Simulation summary

GeSi$_{2}$O$_{6}$ in C222, No. 21, at 3 GPa | PBE+D3(BJ) | m$_{e}$*: 0.56 m_e
Ca$_{2}$AsH in P$\bar{6}$m2, No. 187, at 6 GPa | SCAN | m$_{e}$*: 1.27 m_e
LaGdO$_{3}$ in P3m1, No. 156 | DFT (LDA) (remark: doubtful) | m$_{e}$*: 6.91 m_e
Al4PAs2Sb in Amm2 | DFT-PBEsol | m$_{e}$*: 0.21 m_e
Zr3Si3N8 in R3, -4.5% biaxial strain in the (0001) plane | DFT-PBE | m$_{e}$*: 1.50 m_e
Sn$_{3}$ZnO$_{4}$ in I4mm, No. 107 | r2SCAN+D3(BJ) | m$_{e}$*: 0.33 m_e
Pb2SnZr3O9 in P-3m1 | DFT-PBE | m$_{e}$*: 0.31 m_e
ScLaB$_{2}$Te$_{6}$ in R$\bar{3}$, No. 148 | SCAN (remark: doubtful) | m$_{e}$*: 0.78 m_e
corundum-type In$_{2}$O$_{3}$ in R$\bar{3}$c, No. 167, +3% shear strain between [1-100] and [0001] | DFT (LDA) | m$_{e}$*: 0.15 m_e [experiment: unstrained In2O3 (Ia-3): electron mass 0.3 m_e (crystalline)]
HfSnTe4 in I-4, +1.2% biaxial strain in the (001) plane | DFT-PBE | m$_{e}$*: 0.62 m_e
ordered AlP$_{0.25}$As$_{0.75}$ in Cm, No. 8, -2.25% biaxial strain in the (001) plane | DFT-PBEsol | m$_{e}$*: 0.33 m_e
matlockite-type SrFCl, +1.2% biaxial strain in the (001) plane | revPBE | m$_{e}$*: 0.57 m_e